First-principles data

## LaPdZn2Si in #44
GGA-PBEsol results
lowest Γ-point phonon frequency excluding acoustic modes (imaginary reported as negative): 57.06 cm⁻¹

## SrYAgSe3 in #11, (1 0 0) slab, 8.0 Å thick film
HSE results
ionisation energy: 6.01 eV

## BaCuSO in Pmmm
r²SCAN results
K0: 72 GPa

## Mn7As4 in #187
GGA-PBEsol results
average volume per atom: 13.2 Å3/atom

## Zr3GaO in #63, neutral O monovacancy, pure-element reservoirs, 30-atom supercell
MS-PBEl results
remark: doubtful: it includes the strain energy of another functional's geometry
energy of formation: 5.56 eV

## Sr2MgZn in R3m, (11-20) surface, 4.7 Å film
r²SCAN results
mean distance to the closest neighbouring atom: 2.922 Å
film thickness (nucleus to nucleus): 3.104 Å
shortest interatomic contact: 2.653 Å

## LaPtAs in #194, neutral B in an interstitial position, supercell size: 24 atoms
HSE results
electronic density of states near the Fermi level (within about 0.4 eV): 0.220 states/eV per atom

## americium oxychloride (AmOCl) in #129, (1 0 0) slab, 5.9 Å thick film
GGA-PBEsol results
remark: doubtful
vacuum work function: 4.01 eV

## Cu2AlBS4 in #5
GGA-PBEsol results
median optical transition energy E_med: 5.621 eV

## ZrV3C4 in R-3m, O substituting for C (next to 6 V), 1 in 16
GGA-PBEsol results
electronic density of states near the Fermi level (within about 0.4 eV): 0.428 states/eV per atom

## TiIr2 in #12
GGA-PBEsol results
electronic density of states near the Fermi level (within about 0.4 eV): 0.609 states/eV per atom

## TaRhCuNi3 in #160
GGA-PBEsol results
computed energy band gap: 0.00 eV

## Rb4IrO4 in #87
GGA-PBEsol results
remark: not the ground state
Voigt–Reuss–Hill shear modulus: 10.24 GPa
E_Hill: 27.09 GPa
C11: 38.50 GPa
C12: 11.45 GPa
C13: 18.96 GPa
C33: 64.50 GPa

## Mg2Rh2Zn in #127, (1 0 1) slab, 13.2 Å thick film
r²SCAN results
surface energy σ: 1.67 J/m^2

## SnSeTe in #5
GW (G₀W₀@r2SCAN) results
threshold energy for strong absorption (10 per micrometer): 1.334 eV
optical reflectance for 589 nm light: 57.00 %
refractive index n (λ = 589 nm): 4.206
imaginary refractive index (589 nm): 3.467
refractive index n (λ = 193 nm): 1.316
imaginary refractive index (193 nm): 2.145

## HfZrCuSi4 in #63
r²SCAN results
average volume per atom: 15.8 Å3/atom

## MoReS4 in Pc, sheet, 2 layers
rev-vdW-DF2 results
vacuum work function: 4.62 eV

## Sc5In4Ga in P4/mmm
SevenNet-0 (machine-learned potential) results
K0: 71 GPa

## MnBiO4, film with its surfaces parallel to the (110) planes, thickness t ≈ 8 Å (ordered-cell indices), S substitution at the outermost O sites
HSE03 results
computed energy band gap: 0.00 eV

## MgHfBi, (100) film, about 11 Å thick ({110} on the underlying tetragonal axes)
HSE results
computed energy band gap: 0.00 eV

## BaAu3Ga2 in #191, neutral Ga-on-Ba antisite, supercell size: 36 atoms
r2SCAN+SOC results
electronic density of states near the Fermi level (within about 0.4 eV): 0.378 states/eV per atom

## Ir3InAl2 in #123, neutral N in an interstitial position, pure-element reservoirs, 24-atom supercell
HSE results
remark: doubtful: it includes the strain energy of another functional's geometry
energy of formation: 3.29 eV

## alpha-Zr2N2S
HSE results
computed minimum vertical band gap: 2.618 eV

## InP in P42/mnm, (001) surface, 18.7 Å film
HISS results
computed minimum vertical band gap: 1.804 eV
experiment: bulk InP (cubic (-43m), F-43m): band gap 1.35 eV